Compound & Symmetry & Case & Theory & Lowest zone-center optical phonon frequency (negative if imaginary) [cm⁻¹] \\
\hline
C$_{10}$HgMn$_2$O$_{10}$ & P-1 & (010) biaxial strain, ε = +4.5% & r2SCAN+rVV10 & 43.23 \\
C3H6N8O6 & P-1 & at 1 GPa & HSE06+D3(BJ) & 40.35 \\
C$_3$H$_6$N$_2$S & P2$_1$/c & at 0.5 GPa & PET-OMAD-S+D3(BJ) (machine-learned potential) & 44.08 \\
potassium indium iodide (KInI$_3$) & R-3 & - & N12 & 28.61 \\